r2SCAN gives Ge2BiSbTe4Se in Cm (remark: doubtful: it includes the strain energy of another functional's geometry) a mixing enthalpy with respect to Cm Ge2BiSbTe5 and Cm Ge2BiSbSe5 of -0.314 meV atom⁻¹.